First-principles data

r2SCAN gives an H atom (neighbours Ga at 1.55 Å (which has 4 O); nearest O at 2.67 and 2.69 Å) at interstitial H (charge -1; as H on metal; nearest metals Ga at 1.6 Å, Ga at 2.7 Å, Ga at 3.2 Å, Ga at 3.2 Å and Zn at 3.4 Å) in amorphous Ga-Zn oxide (Ga:Zn = 5:1) (remark: such values missed their lab check, which had only other elements; a learned potential made the glass; usually not the lowest form at this charge; includes a lasting rearrangement of the glass) a ²H quadrupolar coupling constant (C_Q) of 0.077 MHz and an electric field gradient asymmetry parameter of 0.07.
r²SCAN on HSE06 geometries gives Sb on Hf's site in HfSiO4 (I41/amd) (charge 0, spin 1/2, about D2d symmetry, nucleus: Hf with 8 O at 2.11 to 2.27 Å, 3.63 Å from the atom with the most spin, mean of 4 alike) (remark: this charge is never the stable one; the isotropic part lacks core polarization) an A_iso(¹⁷⁷Hf) of -3.07 MHz and a ¹⁷⁷Hf anisotropic hyperfine parameter b (A∥ = a + 2b) of -0.10 MHz.
HSE06 on r²SCAN geometries predicts that a Ga atom (neighbours O at 1.82, 1.83, 1.88 and 1.89 Å; nearest metal Zn at 2.85 Å; 3.8 Å from the defect) at interstitial H (charge +1; as a hydroxyl; nearest metals Ga at 2.3 Å, Zn at 2.6 Å, Zn at 2.6 Å, Ga at 3.0 Å and Zn at 3.3 Å) in amorphous Ga-Zn oxide (Ga:Zn = 2:1) (remark: such values missed their lab check; a learned potential made the glass) has a ⁷¹Ga quadrupolar coupling constant C_Q of 15.0 MHz and an electric field gradient asymmetry parameter of 0.80.
r²SCAN+rVV10 predicts that a surface N atom (bonded to H and 3 Ti, and to Hf of the adsorbate; donating an H bond to Br; 0.1 Å above the adsorbate-free surface's top heavy atom; one of 3 alike) beside intact adsorbed HfBr4 on TiN(111) with NH adsorbed at 100% of the lattice positions that the next N atoms would occupy (adsorbed at an areal density of 1.08/nm²) (remark: an idealized termination) has an interatomic distance between bonded N and H atoms of 1.03 Å, a length of the shortest nitrogen–titanium bond of 2.05 Å, a longest N-Ti bond distance of 2.17 Å, a length of the N-Hf bond to the adsorbed species of 2.37 Å and a H-to-acceptor separation in the H bond donated to bromine of 2.37 Å.
PBEsol + transition-state theory with r²SCAN vibrations gives Mo_Si–V_Si defect complex in MoSi2 (I4/mmm, No. 139) (remark: the same calculation in r2SCAN missed its lab check on diffusion in compounds; uses lower magnetic states in which it wasn't relaxed) a log₁₀(Dd / cm² s⁻¹) of the defect itself at 300 °C, perpendicular to the c axis of -13.5.
r²SCAN on r²SCAN+rVV10 geometries gives a C atom (in C13H17HfO; bonded to 3 H and C; 4.8 Å above the adsorbate-free surface's top heavy atom) of reacted Hf(MeCp)2Me(OMe) (split into C13H17HfO (on Mo and O) and CH3 (on Mo)) on Mo(110) surface with a 1/2 ML (2×1) oxygen overlayer in threefold sites (adsorbed at an areal density of 0.55/nm²) (remark: other products may be lower) a Q_Bader of C (ground state) of 0.01 e.
transition-state theory on rev-vdW-DF2//r²SCAN+rVV10 gives the reaction Ge2H6(g) → GeH3* + GeH3* (dissociative adsorption) at the two atoms of one dimer (bare Si and bare Si) on H-precovered Si0.75Ge0.25(001)-(2×1), reaction site excepted (2.41 nm² surface cell) (remark: r2SCAN+rVV10 missed its lab check on barriers; a lower path may exist; a structure isn't fully relaxed; one random arrangement of the alloy) a log₁₀ of the first-order rate constant for reaction from the adsorbed state, in s⁻¹, at 800 °C of 9.6 and a log₁₀ of the first-order rate constant for reaction from the adsorbed state, in s⁻¹, at 1000 °C of 10.2.
r2SCAN gives a Zn atom (bonded to 4 O; 2.84 Å from the defect) at an O vacancy (charge +2; the missing O was bonded to 2 In and 2 Zn; nearest metals In at 2.3 Å, In at 2.5 Å, Zn at 2.5 Å, Zn at 2.7 Å and Zn at 2.8 Å) in a-InGaZnO (In:Ga:Zn = 5:1:3) (remark: such values missed their lab check; a learned potential made the glass; includes a lasting rearrangement of the glass) a ⁶⁷Zn NQCC (C_Q) of 18.0 MHz and an electric field gradient asymmetry parameter of 0.61.
LAK on r²SCAN geometries gives an O atom (bonded to 3 In and 1 Zn; 3.52 Å from the defect) at interstitial H (charge -1; as a hydroxyl; nearest metals In at 2.4 Å, Zn at 2.5 Å, Zn at 2.5 Å, In at 2.6 Å and Zn at 3.4 Å) in amorphous oxide of In and Zn in the atomic ratio 1:2 (remark: such values missed their lab check; a learned potential made the glass; it may ionize in a larger cell; metals trap two of the electrons, and in HSE06 such forms are almost never as stable as charge +1) a nuclear quadrupole coupling constant C_Q of ¹⁷O of -2.36 MHz.
PBEsol on HSE06 geometries predicts that the niobium–gallium complex (Nb_Sn–Ga_Sn) in rutile SnO2 (P42/mnm, No. 136) (charge +1, spin 1/2, about Cs symmetry, nucleus: Ga with 5 O at 1.91 to 2.17 Å, part of the defect, 2.17 Å from the atom with the most spin) has a ⁶⁹Ga nuclear quadrupole coupling eQV_zz/h of 22.9 MHz and an atomic spin population (Voronoi partitioning) of -0.006 electrons.
r²SCAN+rVV10 gives a lone C ad-atom on Re(0001) (remark: not checked against measurements) an adsorption energy relative to the free atom (negative = bound) of -7.711 eV.
r²SCAN+rVV10 predicts that the removal of one surface atom as SiI3(g) on initially bare Si(100), with buckled dimers (p(2×2)), after adsorbing 10.2 I per nm² (1.18 nm² cell) (remark: not checked against measurements; a rebuilt layer, which a real surface needn't reach; an upper bound) has a ΔE_rem (minimum over sites found, any ligands supplied by the surface) of 1.91 eV.
PBEsol predicts that bulk diffusion of Sn in Ir (remark: the same calculation in r2SCAN missed its lab check) has a substitutional tin energy relative to the most stable tin state there of 0.00 eV and an energy of substitutional Sn paired with an Ir-site vacancy, relative to the lowest-energy Sn state there of 1.41 eV.
ωB97M-V//r²SCAN+rVV10 gives the reaction Al(C2H5)* + 2 F* → Al vacancy + AlF2(C2H5)(g) at a top Al atom (originally bonded to 5 F) on (11-20) face of alpha-AlF3 (1.39 nm² surface cell) (remark: not checked against measurements) an etch product desorption energy of 4.07 eV.
HSE06 gives the titanium–chlorine complex (Ti_Si–Cl_C) in 4H-SiC (4H polytype, charge 0, spin 1/2, on the quasi-cubic site of C and the quasi-cubic site of Si, about Cs symmetry, nucleus: Si with 4 C at 1.84 to 1.94 Å, 2.7 Å from the atom with the most spin, mean of 2 alike) (remark: the ground state is unsure; the isotropic part lacks core polarization) an isotropic HFCC of ²⁹Si of -24.9 MHz and a ²⁹Si dipolar hyperfine coupling T (A∥ = a_iso + 2T) of -0.97 MHz.
G0W0@ωB97X-D3(BJ)//ωB97X-D3(BJ) predicts that gaseous HfF4(NMe3) (name: tetrafluoro(trimethylamine)hafnium) (remark: not checked against measurements) has a BE of occupied level 1 (levels counted from the highest, degeneracies grouped) of 11.2 eV, a BE of occupied level 2 (levels counted from the highest, degeneracies grouped) of 13.8 eV, a BE of occupied level 3 (levels counted from the highest, degeneracies grouped) of 14.1 eV, a BE of occupied level 4 (levels counted from the highest, degeneracies grouped) of 14.1 eV, a BE of occupied level 5 (levels counted from the highest, degeneracies grouped) of 14.4 eV and a BE of occupied level 6 (levels counted from the highest, degeneracies grouped) of 14.7 eV.
DD-PBE0 on HSE06 geometries predicts that germanium-site zinc (Zn_Ge) in rutile GeO2 (P42/mnm, No. 136) (charge 0, spin 1, about Cs symmetry, nucleus: O with 3 Ge at 1.89 to 1.90 Å, 2.63 Å from the atom with the most spin, mean of 2 alike) has an a_iso(¹⁷O) of -1.94 MHz, an axial component of the ¹⁷O hyperfine tensor, (A∥ − A_iso)/2 of -2.84 MHz, a ¹⁷O quadrupole coupling constant of 7.61 MHz and an atomic spin population (Voronoi partitioning) of 0.030 electrons.
rev-vdW-DF2//r²SCAN+rVV10 gives the reaction Zr-O-H* + InMe3 → Zr-O-InMe2* + CH4 (next cycle's ligand exchange; following O-H* + ZrCl4 → O-ZrCl3* + HCl and then O-ZrCl3* + H2O → O-ZrCl2(OH)* + HCl and then O-ZrCl2(OH)* + H2O → O-ZrCl(OH)2* + HCl and then O-ZrCl(OH)2* + H2O → O-Zr(OH)3* + HCl; the grafted Zr is bonded to one O and one OH of the surface) on α-cristobalite SiO2(101) with 4.9 single silanols per nm² (1.63 nm² cell) (remark: not checked against measurements; other bonds change too) a ΔE_rxn (separated reactants → separated products) of -1.65 eV, a reaction energy from isolated reactants to adsorbed products (before desorption) of -1.75 eV and a gaseous product desorption energy of 0.10 eV.
scalar-relativistic r²SCAN predicts that the isolated neutral Re–Os diatomic system (lowest electronic state found, classical scattering, repulsive part of the potential, vs. center-of-mass energy) (remark: not checked against measurements) has a cross section for momentum transfer at an energy of 100 eV of 5.08 Å², a cross section for momentum transfer at an energy of 300 eV of 3.53 Å², a cross section for momentum transfer at an energy of 1000 eV of 2.17 Å² and a cross section for momentum transfer at an energy of 3000 eV of 1.29 Å².
G0W0@ωB97X-D3(BJ)//ωB97X-D3(BJ) gives gaseous As(vinyl) (name: vinylarsenic) (remark: not checked against measurements) a BE of occupied level 7 (levels counted from the highest, degeneracies grouped) of 14.3 eV, a BE of occupied level 8 (levels counted from the highest, degeneracies grouped) of 15.5 eV, a BE of occupied level 9 (levels counted from the highest, degeneracies grouped) of 15.9 eV, a BE of occupied level 10 (levels counted from the highest, degeneracies grouped) of 17.3 eV, a BE of occupied level 11 (levels counted from the highest, degeneracies grouped) of 18.2 eV and a BE of occupied level 12 (levels counted from the highest, degeneracies grouped) of 19.8 eV.
HSE06 on r²SCAN geometries gives a Zn atom (bonded to 4 O at 1.90 to 2.15 Å) in amorphous oxide of Ga and Zn in the atomic ratio 1:1 (non-defective cell, melt-quench realization 3) (remark: such values missed their lab check; a learned potential made the glass) a ⁶⁷Zn NQCC (C_Q) of -30.2 MHz.
PBEsol predicts that fluorine diffusion along the Σ5 (310)[001] symmetric tilt grain boundary in fcc copper (remark: the same calculation in r2SCAN missed its lab check) has a sum of migration energy along [001] and any defect formation energy of 0.49 eV, a sum of migration energy along [1-30] and any defect formation energy of 1.04 eV, a change in diffusion activation energy from bulk to boundary (direction of lowest activation energy) of -0.72 eV and a minimum Qgb plus segregation energy, relative to lattice diffusion of -1.73 eV.
r2SCAN predicts that interstitial S in TiSi (Pnma) (under 1 bar of S2, if no compound forms) (remark: not checked against measurements) has a log₁₀ solubility of S (S/host atomic ratio) at 100 °C of -38.7, a log₁₀ solubility of S (S/host atomic ratio) at 400 °C of -23.8 and a log₁₀ solubility of S (S/host atomic ratio) at 800 °C of -16.9.
r²SCAN+rVV10 predicts that the reaction Cu(acac)2 → Cu(acac)* + acac* (dissociative adsorption) on bare Al(111) (1.10 nm² cell) (remark: crowded by its periodic images; the saddle covers only a later part of the step) has a zero point energy correction to the activation barrier from the path's start of -0.01 eV and a difference in zero-point energy between the transition state and the separated reactants of -0.04 eV.